Simulation summary

amorphous In-Ga-Zn oxide (In:Ga:Zn = 2:1:2), H on metal at an O vacancy holding two H (charge +2) by LAK on r2SCAN geometries (remark: such values missed their lab check, which had only other elements; a learned potential made the glass; some sites aren't minima in HSE06) → arithmetic mean of the ²H C_Q magnitudes at 4 sites 0.053 MHz, minimum magnitude of the ²H quadrupolar coupling constant C_Q over 4 sites 0.031 MHz, magnitude of the ²H NQCC C_Q, highest of 4 sites 0.076 MHz, variability (1 SD) in the magnitude of the ²H QCC (C_Q) across 4 sites 0.021 MHz
clean copper (111) surface, reaction SiH3(NiPr2) → SiH2(NiPr2)* + H* (SiH3(NiPr2) = (diisopropylamino)silane), surface cell area 0.88 nm², p = 10 Pa by transition-state theory on rev-vdW-DF2//r2SCAN+rVV10 (remark: this method missed its lab check on sticking probabilities; assumes that the H is carried off; no saddle was found) → base-10 logarithm of the per-site net rate in s⁻¹ at 150 °C, assuming no competing reactions 4.3, base-10 logarithm of the per-site net rate in s⁻¹ at 250 °C, assuming no competing reactions 4.3, base-10 logarithm of the per-site net rate in s⁻¹ at 350 °C, assuming no competing reactions 4.3, base-10 logarithm of the per-site net rate in s⁻¹ at 450 °C, assuming no competing reactions 4.2
gaseous Mo(CO)3(CNMe), name: tricarbonyl(methyl isocyanide)molybdenum by ωB97M-V//ωB97X-D3(BJ) (remark: not checked against measurements; far from the other functionals) → adiabatic IP 6.89 eV
a-GaZnO (Ga:Zn = 1:2), Ga atom (neighbours O at 1.83, 1.91 and 1.93 Å; nearest metal Ga at 3.02 Å; 2.03 Å from the defect) with the most spin in its sphere at an O vacancy holding one H (charge 0; as H on metal; the missing O was bonded to 1 Ga and 3 Zn; nearest metals Ga at 2.0 Å, Zn at 2.0 Å, Zn at 2.3 Å, Zn at 2.6 Å and Ga at 3.5 Å) by LAK on r2SCAN geometries (remark: a learned potential made the glass; this form is never the stable one in HSE06) → s-like net spin within the atom's PAW radius 0.164 electrons, atomic p spin population (PAW sphere) 0.112 electrons, n_d↑ − n_d↓ in the atom's PAW sphere 0.002 electrons
isolated neutral Cl–Ba diatomic system, lowest-energy electronic state found by scalar-relativistic r2SCAN → relative energy E_rel of the second-lowest vs. the lowest electronic configuration found at 1.3 Å 0.02 eV, relative energy E_rel of the second-lowest vs. the lowest electronic configuration found at 1.4 Å 0.27 eV, relative energy E_rel of the second-lowest vs. the lowest electronic configuration found at 1.5 Å 0.40 eV
isolated neutral Mo–Sn diatomic system, lowest state found, a positive value means Sn is the positive end of the dipole by scalar-relativistic r2SCAN → electric dipole moment at an internuclear distance of 1.4 Å -1.56 D, electric dipole moment at an internuclear distance of 1.5 Å 0.17 D, electric dipole moment at an internuclear distance of 1.6 Å -0.26 D, electric dipole moment at an internuclear distance of 1.8 Å -0.90 D, electric dipole moment at an internuclear distance of 2 Å -1.36 D, electric dipole moment at an internuclear distance of 2.2 Å -1.71 D
interstitial W inside the layer in free-standing monolayer WS2 (2H) under 2% biaxial tension by r2SCAN+rVV10 (remark: the same atoms are lower as another defect; not checked against measurements) → binding energy of the free neutral atom to the sheet (positive if bound) 3.28 eV
oxygen vacancy in amorphous In–Ga–O (In:Ga = 1:5), 180-atom cell, configuration 2, Fermi energy at the conduction band edge, ½O2 reference by HSE06 (relaxed in HSE06) (remark: a learned potential made the glass; not checked against measurements) → site-minimum formation energy, charge +2 3.06 eV, site-minimum formation energy, charge 0 2.81 eV